NiAgS4 (space group P2/c), neutral S vacancy (site 2 of 2), 24-site supercell; r²SCAN+rVV10; DOS near EF (about ±0.4 eV) 0.458 states/eV per atom
V4Co4Ni (space group I4/mmm); DFT-r2SCAN; volume per atom 11.3 Å³ per atom
HfSeTe (space group P-3m1), sheet, 5 layers; DFT (LDA); DOS near EF (about ±0.2 eV) 0.204 states/eV per atom
MgSc2Ni (space group P4/mmm), neutral Sc vacancy, 32-site supercell; DFT-PBEsol; DOS near EF (about ±0.4 eV) 0.765 states/eV per atom
ordered GeSe0.25Te0.75 (space group Pm); DFT-PBEsol; calculated largest gap near EF 0.273 eV; calculated highest occupied to lowest unoccupied eigenvalue gap 0.273 eV
Ti3B3N (space group Cmcm), (001) surface, 6.0-Å-thick slab; DFT-PBEsol; DOS near EF (about ±0.2 eV) 0.473 states/eV per atom
delta-WN (space group P-6m2), Re substituting for W, 1 in 18; DFT-r2SCAN; DOS near EF (about ±0.4 eV) 0.412 states/eV per atom
Co4Pt5Ni (space group P4/mmm); DFT-r2SCAN; magnetic moment per atom 1.11 μ_B/atom